{"formula": "MoSi2", "sg": "I4/mmm", "case": "cleavage through a sheet of Sc on Mo sites in the (001) plane, C11b structure, 2.44 Sc per nm² or 1 per 4 primitive cells of the plane, neutral cell, cut between atomic planes 1.33 Å apart, with Si outermost on both sides", "xc": "r2SCAN+rVV10 on r2SCAN geometries", "remark": "not checked against measurements", "change in the relaxed work of separation per Sc atom (its segregation energy from the crystal to the new surface, negative if it embrittles) [eV]": -2.14, "relative change in the relaxed work of separation (from the pure crystal's) [%]": -15.3, "relaxed work of separation (both faces together) [J/m²]": 4.64}